Within PBEsol, Y6Si2PTe3 (space group C2/m) (+3% biaxial strain in the (001) plane, other dimensions held) is found to have a DOS within ~0.4 eV of EF of 0.259 states/eV per atom, an elastic strain energy of 22.05 meV per atom and an average in-plane stress (tensile positive) of 4.301 GPa.